first transition state in the aqueous cleavage of the Si-N bond of Si(NH2)2-NH in the ring Si(NH2)2NH(SiH2NH) (a cluster model of silicon nitride) by HF2⁻, 3 further explicit waters, etchant at 1 mol/L, associative path; at this point: Si-F forms by B3LYP-D4/C-PCM => Si–N(leaving group) distance 1.748 Å, imaginary-mode frequency νi (magnitude) 110 cm^-1, d(Si–F) of the forming bond 2.513 Å, bond angle between the attacking and departing groups 164 °
the first transition state in the aqueous cleavage of the Si-N bond of Si(NH2)(OH)2-NHSiH3 (a cluster model of silicon nitride) by OH⁻, 3 further explicit waters, etchant at 1 mol/L, associative path; at this point: Si-O forms by B3LYP-D4/C-PCM => Si–N(leaving group) distance 1.721 Å, imaginary-mode frequency νi (magnitude) 121 cm^-1, d(Si–O) of the forming bond 2.579 Å, bond angle between the attacking and departing groups 78 °
second transition state of H3PO4-aided water attack on the silicon nitride model cluster Si(NH2)3-NHSi(NH2)3 in aqueous solution (Si–N cleavage pathway), 3 further explicit waters, etchant at 1 mol/L, associative path; at this point: H transfer by B3LYP-D4/C-PCM => Si–N(leaving group) distance 1.767 Å, imaginary-mode frequency νi (magnitude) 649 cm^-1
the third transition state in the aqueous cleavage of the Si-N bond of Si(NH2)2F-NHSiH3 (a cluster model of silicon nitride) by water (helped by F⁻), 3 further explicit waters, etchant at 1 mol/L, associative path; at this point: 2 H transfers by B3LYP-D4/C-PCM => Si–N(leaving group) distance 1.930 Å, imaginary-mode frequency νi (magnitude) 552 cm^-1
the second transition state in the aqueous cleavage of the Si-N bond of Si(OH)3-NH2 (a cluster model of silicon nitride) by HF with H3PO4, 3 further explicit waters, etchant at 1 mol/L, its parts already together, associative path; at this point: Si-N breaks by B3LYP-D4/C-PCM => Si–N(leaving group) distance 2.831 Å, imaginary-mode frequency νi (magnitude) 159 cm^-1
fifth intermediate in the aqueous cleavage of the Si-N bond of Si(NH2)2F-N(SiH3)2 (a cluster model of silicon nitride) by H3PO4, 3 further explicit waters, etchant at 1 mol/L, associative path; at this point: adduct by B3LYP-D4/C-PCM => Si–N(leaving group) distance 1.986 Å
intermediate of the gas-phase reaction HN(CH3)2 + Si(OH)(OSiH3)3 → H2O + Si(OSiH3)3(N(CH3)2), singlet, whose only reacting bonds are the old H-N and the new Si-N; second reactant: a molecular model of a lone silanol; surface modeled: silica by ωB97X-D3(BJ) => r(Si–N) for the bond made in the reaction 1.84 Å, MBO of the Si–N bond that forms in the reaction 0.83
third intermediate in the aqueous cleavage of the Si-N bond of Si(NHSiH3)2(NH2)-NH2 (a cluster model of silicon nitride) by water (helped by H3PO4), 3 further explicit waters, etchant at 1 mol/L, associative path; at this point: adduct by B3LYP-D4/C-PCM => Si–N(leaving group) distance 1.990 Å
intermediate in the aqueous cleavage of the Si-N bond of Si(NHSiH3)2(NH2)-NH2 (a cluster model of silicon nitride) by water, 3 further explicit waters, in pure water, associative path; at this point: adduct by B3LYP-D4/C-PCM => Si–N(leaving group) distance 2.113 Å, new Si–O bond length 1.728 Å, ∠(new bond, bond to LG) 179 °
second transition state in the aqueous cleavage of the Si-N bond of Si(OH)3-N(SiH3)2 (a cluster model of silicon nitride) by HF with HCl, 3 further explicit waters, etchant at 1 mol/L, its parts already together, associative path; at this point: Si-N breaks by B3LYP-D4/C-PCM => Si–N(leaving group) distance 2.374 Å, imaginary-mode frequency νi (magnitude) 197 cm^-1
third intermediate in the aqueous cleavage of the Si-N bond of Si(NH2)3-NHSiH3 (a cluster model of silicon nitride) by water (helped by H3PO4), 3 further explicit waters, etchant at 1 mol/L, associative path; at this point: adduct by B3LYP-D4/C-PCM => Si–N(leaving group) distance 1.729 Å, new Si–O bond length 1.665 Å, ∠(new bond, bond to LG) 119 °
second transition state of NH3-aided water attack on the silicon nitride model cluster Si(NH2)2(OH)-NHSiH3 in aqueous solution (Si–N cleavage pathway), 3 further explicit waters, etchant at 1 mol/L, associative path; at this point: H transfer by B3LYP-D4/C-PCM => Si–N(leaving group) distance 1.751 Å, imaginary-mode frequency νi (magnitude) 1014 cm^-1